First-principles data

We ran r2SCAN+rVV10 on bismuth indium sulfide (Bi2In3S7) [Cmc21] and found that its crystal density is 5.57 g/cc, its decomposition energy (negative if stable) is 124 meV per atom, its atomization energy per atom is 3.40 eV atom⁻¹ and its DOS at E_F is 0.29 per eV per atom.
We ran DFT (r2SCAN) on intermetallic Zr2ReIn [P4/mmm] and found that its crystal density is 10.03 g/cc, its decomposition energy (negative if stable) is 15 meV per atom, its atomization energy per atom is 5.72 eV atom⁻¹ and its DOS at E_F is 0.26 per eV per atom.